We ran MS-PBEl on rhombohedral MoN3TaW (No. 146) and found that its density of states within about 0.2 eV of the Fermi level is 0.473 states/eV per atom.